DFT results

Q: What does RPBE on r2SCAN+rVV10 geometries give for Ag (single atom) / free-standing 1L h-BN with tetravacancy (1 B + 3 adjacent atoms missing) (remark: the same calculation in r2SCAN+rVV10 missed its lab check)?
A: The depth of the deepest binding site below the free-atom energy (positive if bound) is -0.29 eV, the energy of the transition state for crossing the sheet, with the free atom as zero is 0.19 eV, the lowest-energy-site energy with respect to an adatom on the pristine monolayer is 0.07 eV and the energy of the penetration transition state referenced to the adatom on the pristine sheet is -0.03 eV.

Q: What does r2SCAN+rVV10//rev-vdW-DF2 give for Ru(CH3C(O)CC(CH3)O)(acac)(CO)2 adsorbed on Al-terminated RuAl(100) (acac: acetylacetonate) (remark: the same calculation in rev-vdW-DF2 missed its lab check; a bond is so stretched that an adsorbate may be little more than its pieces)?
A: The formation energy taking Ru(s), CH4(g), H2O(g) and H2(g) as the reference states is 11.63 eV.

Q: What does RPBE//rev-vdW-DF2 give for adsorbed SiHCl2 on tetragonal MoSi2(112) (Si termination, Si precoverage 16.9 nm⁻²) (1.24 nm² cell) (remark: the same calculation in rev-vdW-DF2 missed its lab check on clean surfaces; the surface itself rearranges; the layer rearranges into a lower form than its reference; the layer has a lower arrangement that the search missed)?
A: The ΔE_f (vs. HCl(g), SiH4(g), H2(g)) is -1.76 eV.

Task: estimate the r2SCAN+rVV10 result for polar orthorhombic Hf0.5Zr0.5O2 (space group 29) with a cation-site Ge fraction of 6.25% ((111) film at -2% biaxial strain, one quasi-random Hf15Zr15Ge2O64 cell).
Answer: effective CN of Ge 5.4, average bond length l_av of Ge 1.900 Å, effective CN of Hf 6.5, average bond length l_av of Hf 2.108 Å, effective CN of Zr 6.6 and average bond length l_av of Zr 2.124 Å

Task: estimate the PBEsol (partly with r2SCAN force constants) + T-matrix and Boltzmann transport result for substitutional arsenic on the oxygen site in bixbyite In2O3 (charge +1, As relaxed off the site, no free-carrier scattering) (remark: the same calculation in r2SCAN missed its lab check on dopants that give free carriers; the defect's scattering is probably a little low; rough, as it's largely extrapolated to long waves).
Answer: lattice thermal conductivity κ_L (300 K, 1e21 defects/cm³) 4.81 W m-1 K-1

Task: estimate the PBEsol result for the band of the rock of SiH2 bonded to two Si (the lower in wavenumber of 2 such; one mode per cell) at the reacting site before the step H* + H* → H2(g) (with one atom from each of two neighbouring top atoms that aren't dimerised (SiH-H and SiH-H); each site atom also has an outer H) on Si(001)-(2×1):H surface (2.4 nm² cell) (remark: not checked against measurements; less sure, as it couples to atoms that were held).
Answer: infrared intensity per cell for polarization perpendicular to the surface 0.0 km/mol

Task: estimate the ωB97M-V/SMD//B3LYP-D4 result for the second transition state in the aqueous cleavage of the Si-C bond of Si(CH2SiH3)(OH)2-CH2SiH3 (a cluster model of SiC or SiCO) by HF2⁻ (3 further explicit waters, etchant at 1 mol/L, associative path; at this point: Si-C breaks and 3 H transfers).
Answer: Si-C Wiberg bond order (bond to the leaving group) 0.15, q_IAO(central Si) 1.84 e and IAO atomic charge on the departing C atom -1.22 e

Task: estimate the HISS result for the oxygen vacancy complexed with 2 H in the vicinity of the interface of amorphous Al2O3 with bixbyite-type In2O3(001) (1.9 Å into the amorphous Al2O3 from interface 1) (remark: one site in one model; includes a wider rearrangement of the stack; a lower structure may be missing; the passivant doesn't stay bonded at the defect; not checked against measurements).
Answer: ΔE_rxn of passivation at E_F = (E_c + E_v)/2 of bixbyite In2O3 (reference: H2 molecules, negative = exothermic) -3.00 eV

Q: What does r²SCAN give for substitutional carbon on the aluminum site in α-Al2O3 (R-3c) (charge 0, C3 symmetry, local vibrational mode: the only one, 2-fold degenerate)?
A: The proportion of the vibrational mode's kinetic energy localised on the carbon of the defect is 0.70, the fraction of the mode's kinetic energy on an O atom 1.41 Å from the defect's C (largest fraction among 3 such atoms) is 0.07, the fractional contribution to the mode's kinetic energy from the 2nd largest contributor of 3 oxygen atoms 1.41 Å from the defect's carbon is 0.07 and the proportion of the vibrational mode's kinetic energy carried by an O neighbour 1.41 Å away from the C of the defect (3rd greatest share of 3 such neighbours) is 0.07.

Q: What does transition-state theory on ωB97M-V//r2SCAN+rVV10 give for tetrakis(dimethylamido)hafnium adsorbed on a full inhibitor layer of benzotriazole (bound by benzotriazole + NH2* → C6H4N3* + NH3; 3.4 per nm²), less one molecule per cell, on amorphous Si3N4 surface with 4.3 NH2 nm⁻² and 4.3 NH nm⁻² (1.16 nm² cell, gas at 10 Pa) (remark: not checked against measurements; one patch of a glass that a learned potential made; the slab has a lower form; with estimated vibrations)?
A: The base-10 logarithm of the equilibrium fractional coverage of the intact adsorbate at 250 °C, without reactions is -4.1.

Q: What does ωB97M-V//r2SCAN+rVV10 give for the reaction O-AlCl2* + NH3 → O-AlCl(NH2)* + HCl (co-reactant's ligand exchange; following O-H* + AlCl3 → O-AlCl2* + HCl; the grafted Al is bonded to one O and one OH of the surface) on SiO2(101) surface (α-cristobalite) bearing 4.9 OH/nm² as single silanols (1.63 nm² cell) (remark: r2SCAN+rVV10 missed its lab check on barriers; a higher saddle may lie on the way; no saddle was found)?
A: The activation energy with respect to the adsorbed reactant is 1.69 eV.

Task: estimate the r2SCAN+rVV10 result for the etch step (*NH)2(*O)Si(OH) + HF(g) → (*NH)(*O)SiF(OH) + *NH2 (HF breaking the Si-N back bond) on amorphous Si2N2O with NH2, OH and NH surface densities of 1.7, 3.4 and 3.4 nm⁻², respectively (at the Si that starts bonded to O at 1.62, O at 1.66, N at 1.70 and N at 1.73 Å, whose 1.73 Å bond breaks, 1.18 nm² cell) (remark: not checked against measurements; its edge-sharing tetrahedra may be unusually reactive; one patch of a glass that a learned potential made; one site of one small amorphous model; the surface is metastable, as it has a lower form).
Answer: energy of reaction (infinitely separated reactants to product) -1.09 eV

Q: What does ωB97X-D3(BJ) give for gaseous MoCl4(NCMe) (name: (acetonitrile)tetrachloromolybdenum)?
A: The Hirshfeld charge q(Mo) is 0.58 e, the lowest net atomic charge on Cl from Hirshfeld population analysis is -0.25 e, the highest net charge on an individual chlorine atom from Hirshfeld population analysis is -0.18 e, the Hirshfeld charge on the acetonitrile ligand is 0.22 e, the Hirshfeld ρ_s(Mo) is 1.56 and the lowest Hirshfeld atomic spin density among the Cl atoms is 0.08.

Q: What does r2SCAN + T-matrix and Boltzmann transport give for substitutional hydrogen on the nitrogen site in AlN (charge -2, H relaxed off the site, like an interstitial beside a vacancy, no free-carrier scattering, 1e20 defects/cm³, averaged over directions) (remark: this method missed its lab check on dopants that give free carriers; the defect's scattering is probably a little low; its structure depends on the supercell's size)?
A: The κ_L reduction at 300 K is 57 % and the thermal resistivity increment ΔW (300 K) is 3.8 m K/kW.

Task: estimate the HISS result for an O vacancy in amorphous In-Ga-Zn oxide (In:Ga:Zn = 3:2:1) (mean over samples) (remark: a learned potential made the glass; not checked against measurements).
Answer: migration energy for long-range transport measured from the global-minimum site, charge state +2 1.58 eV

Task: estimate the LAK ΔSCF on r2SCAN geometries result for an In atom (neighbours O at 2.05, 2.09, 2.24 and 2.34 Å; H at 1.75 Å; nearest metal In at 3.17 Å; 1.75 Å from the defect) at an O vacancy holding two H (charge 0; as two H on metals; the missing O was bonded to 2 In and 1 Zn; nearest metals In at 2.0 Å, In at 2.4 Å, Zn at 3.2 Å, Ga at 3.3 Å and Ga at 3.6 Å) in InGaZnO4 (amorphous) (remark: not checked against measurements; a learned potential made the glass).
Answer: In 3d binding energy relative to the average for indium in the defect-free film 0.24 eV

Task: estimate the RPBE ΔSCF on r2SCAN+rVV10 geometries result for a C atom (bonded to H, 2 C and Ru; C-C 1.43 to 1.52 Å, C-Ru 2.16 Å; one of 2 alike) of gaseous (benzene)(1,3-cyclohexadiene)ruthenium (Ru(C6H6)(chd)) (isolated molecule) (remark: its lab check passed, but lacked some of these elements).
Answer: C 1s core-electron binding energy (CEBE) relative to vacuum after calibration to a single measured line 289.14 eV and XPS chemical shift of C 1s vs. C bonded to 4 H in CH4(g) -1.70 eV

Q: What does r2SCAN with semicore states give for an O atom (bonded to 1 In and 3 Zn at 1.91 to 2.08 Å) in amorphous In-Zn oxide (In:Zn = 1:3) (defect-free, quenched sample 3) (remark: such values missed their lab check; a learned potential made the glass; the sign means little, as η is near 1)?
A: The NQCC C_Q for ¹⁷O is -1.74 MHz.

Q: What does r²SCAN give for an O vacancy with 2 N in place of 2 O beside it near the interface of amorphous Al2O3 on amorphous InGaZnO4 (5.1 Å into the amorphous Al2O3 from interface 1) (remark: one site in one model; a nearby site is lower; a lower state of another sort isn't counted; a lower structure may be missing; includes a wider rearrangement of the stack; not checked against measurements)?
A: The reaction energy for passivation with N2 and O2 molecules as sources and sinks of atoms (negative if exothermic), E_F at mid-gap of amorphous InGaZnO4 is 8.32 eV.

Q: What does ωB97M-V//ωB97X-D3(BJ) give for gaseous SnCl2(OtBu) (name: (tert-butoxo)dichlorotin)?
A: The ΔE for anion relaxation from the neutral equilibrium structure is -0.86 eV.

Task: estimate the transition-state theory on ωB97M-V//r2SCAN+rVV10 result for the reaction O-H* + Ru(EtCp)(NC4H4) → O-Ru(EtCp)* + pyrrole (Ru(EtCp)(NC4H4) = (ethylcyclopentadienyl)(pyrrolyl)ruthenium) on hydroxylated monoclinic ZrO2 (-111) surface with a bridging OH density of 4.5 nm⁻² (1.33 nm² cell, gas at 10 Pa) (remark: r2SCAN+rVV10 missed its lab check on sticking probabilities; a higher saddle may lie on the way; a lower path may exist).
Answer: E_a(from adsorbed state, 250 °C) in the Arrhenius rate law 1.88 eV, log10 of the rate constant from the adsorbed state in s⁻¹ at 250 °C -4.1, log10 of the rate constant of the reverse reaction in s⁻¹ at 250 °C 3.7 and log10 of the reaction probability at 250 °C -6.6

Q: What does HSE06 at r2SCAN's lattice give for the complex formed by substitutional arsenic on the silicon site and carbon on the silicon site in 4H-SiC (4H polytype, charge +1, C1 symmetry, local vibrational mode: the 3rd highest of 6 found about its light atoms, mostly of atoms other than the defect's C, in a phonon gap) (remark: its lab check passed, but had no case like this; the defect has a further local mode, which wasn't calculated)?
A: The ω_harm is 712 1/cm.

Task: estimate the rev-vdW-DF2 result for RuO(acac)* → RuO* + acac* on Ru(10-11) (acac: acetylacetonate) (remark: this method missed its lab check; DFT didn't follow the whole path).
Answer: activation energy from the adsorbed reactant 1.09 eV

Task: estimate the CCSD(T)//ωB97X-D3(BJ) result for gaseous GeH2Me (name: dihydrido(methyl)germanium) (remark: not checked against measurements).
Answer: vertical ionisation energy (VIE) 8.16 eV, adiabatic IP 7.32 eV, EA_vert 0.79 eV, AEA 1.41 eV and E(neutral) − E(anion) at the anion's equilibrium geometry 1.95 eV